{"compound": "Fe₈Ni", "space_group": "C2/m, monoclinic", "system": "(111̄) surface", "method": "r²SCAN", "E_surf [J/m^2]": 2.61}
{"compound": "ε1-copper germanide", "system": "(011) surface", "method": "r²SCAN", "E_surf [J/m^2]": 1.11}
{"compound": "A-site-ordered perovskite Cu₃NaO₁₂Ru₄", "system": "(100) surface", "method": "r²SCAN", "E_surf [J/m^2]": 1.40}
{"compound": "NiPbZr", "space_group": "F4̄3m, cubic", "system": "(100) surface, spin polarization neglected", "method": "r2SCAN+rVV10", "E_surf [J/m^2]": 1.99}